First-principles data

gaseous Sc(tBu)Cl2, name: (tert-butyl)dichloroscandium | ωB97X-D3(BJ) | Hirshfeld charge on Sc 0.58 e | total Hirshfeld charge of the C(CH₃)₃ moiety -0.02 e | Hirshfeld charge on each Cl atom -0.28 e
clean TiN(100) surface, Cl atom (bonded to Ti of the surface; one of 2 alike) of reacted SOCl2 (split into OS (on Ti) and 2 × Cl (on Ti)), coverage 0.86 × 10¹⁴ cm⁻² | PBEsol ΔSCF on r2SCAN+rVV10 geometries (remark: its lab check passed, but had no case like this; other products may be lower) | Cl 2p3/2 core-level binding energy relative to EF (calibrated against one experimental peak) 197.81 eV
A-lanthanum oxide, Sr-on-La substitution, spin state with total moment 2 μB for defect charge +1 and 1 μB for defect charge 0 | HSE06 + one-dimensional multiphonon theory (remark: the same atoms are lower as another defect; the host also self-traps holes; from an extrapolated curve; such values missed their lab check badly, and real capture can be far faster) | direct NMP hole capture cross section, 300 K, charge state 0 1.6e-16 cm² | direct NMP hole capture cross section, 150 K, charge state 0 4e-17 cm² | direct NMP hole capture cross section, 450 K, charge state 0 2.8e-16 cm² | direct multiphonon hole capture coefficient at 300 K for the defect in charge state 0 1.2e-09 cm³/s | Ea(σp) near 300 K, q = 0 before capture 0.04 eV
surface reaction Co(CO)₃(NO)_ads → Co(CO)₃_ads + NO_ads at the Co/Si-terminated (110) surface of CoSi₂ | r2SCAN+rVV10//rev-vdW-DF2 (remark: the same calculation in rev-vdW-DF2 missed its lab check; the saddle has no imaginary mode on a rigid slab; it probably has a faster way to split) | apparent activation barrier, referenced to the gas-phase reactant -2.74 eV
monoclinic hafnium oxide in P2₁/c, #14, defect pair of a Lu-on-Hf substitution and a Nb-on-Hf substitution, charge -1, spin 1/2, about C1 symmetry, nucleus: Nb with 7 O at 2.00 to 2.27 Å, part of the defect and with the most spin | PBEsol on HSE06 geometries (remark: transition-metal guests' couplings missed their lab check; much of the isotropic part may be the PAW potential's error; the PAW potential put a test molecule's isotropic part far off; the orbital term is left out, and may be large) | ⁹³Nb Fermi contact hyperfine coupling a_iso -138 MHz
reaction Al(CH₃)₂Cl* → Al(CH₃)Cl* + CH₃* on Al-terminated Al₃Ta(110) precovered with 8.6 CH₃O per nm², surface cell area 1.4 nm² | optB88-vdW//rev-vdW-DF2 (remark: the same calculation in rev-vdW-DF2 missed its lab check on clean surfaces' barriers; the layer has a lower arrangement that the search missed; the surface itself rearranges; the layer rearranges into a higher form than its reference, and a lower one may exist; the clean surface was searched harder than the layer; it binds differently on the clean surface; the clean surface's value is doubtful) | ΔEa,app (covered − clean), with gas-phase reference states 1.89 eV
amorphous 2:3:1 indium-gallium-zinc oxide, O atom (neighbours Ga at 1.82 Å (which has 4 O), Ga at 1.83 Å (3 O), In at 2.22 Å (6 O); 4.03 Å from the defect) at an O vacancy holding one H (charge 0; as H on metal; the missing O was bonded to 3 In; nearest metals In at 2.0 Å, In at 2.1 Å, Ga at 2.4 Å, In at 2.6 Å and Ga at 3.1 Å) | HSE06 on r2SCAN geometries (remark: not checked against measurements; a learned potential made the glass; it may ionize in a larger cell; this form is never the stable one in HSE06) | ¹⁷O a_iso -47.1 MHz | principal ¹⁷O HFCC (smallest in magnitude) -34.1 MHz | intermediate-magnitude ¹⁷O A-tensor principal component -34.8 MHz | largest-magnitude principal component of the oxygen-17 hyperfine interaction -72.5 MHz
theta-alumina, defect pair of a Mg-on-Al substitution and a N-on-O substitution, ground-state structure at each charge state q | DFT-HSE06 (remark: the pair may not be bound; not checked against measurements) | trap level Et − Ev (0/-) 1.93 eV | pressure derivative of the (0/-1) level position above the valence-band maximum -3 meV/GPa | ∂(E_CBM − ε(0/-1))/∂P 48 meV/GPa